Simulation summary

Within RPBE + transition-state theory with r2SCAN vibrations, LuSi (lutetium monosilicide) in Cmcm (0.2 atomic percent excess lutetium) (remark: the same calculation in r2SCAN missed its lab check on diffusion in compounds; a lower path may exist) is found to have an Arrhenius activation energy of the b-axis net-transport diffusion coefficient (not the tracer one) of Lu at 300 °C of 3.64 eV, a log10 D_Lu (cm²/s) at 100 °C, ∥ b, net transport, not tracer of -51.9, a log10 D_Lu (cm²/s) at 300 °C, ∥ b, net transport, not tracer of -34.6 and a log10 D_Lu (cm²/s) at 400 °C, ∥ b, net transport, not tracer of -29.9.